one-shot HSE06 on r2SCAN+rVV10 orbitals and geometries gives an isolated slab with 6 metal-atom layers built from bulk antipolar Pbca Hf0.5Zr0.5O2 in the (001) orientation (indexing cell: 10.0 × 5.2 × 5.1 Å, cation order: alternating Hf/Zr planes, H2O coverage: 2 per 53 Å² cell on each face) (remark: the same calculation in r2SCAN+rVV10 missed its lab check) a γ_surf (mean of both faces, relative to the crystal and free H2O at 0 K) of 0.43 J/m2 and an E_ads per H2O on the clean slab (negative if exothermic) of -2.153 eV. PBEsol on r2SCAN+rVV10 geometries gives a free-standing ZrO2 slab (parent phase: monoclinic P21/c, orientation: (001), cation layers: 6) (biaxial strain ε = -3%, bare surfaces) (remark: not checked against measurements) a γ_surf (mean of both faces, relative to the equally strained crystal) of 1.40 J/m2, a total energy minus that of the strain-free bulk P21/c structure of 437.9 meV per cation, an energy of the equally strained parent crystal relative to the unstrained bulk monoclinic (P21/c) phase of 69.0 meV per cation and a magnitude of the vacuum-level step across the film of 0.00 eV.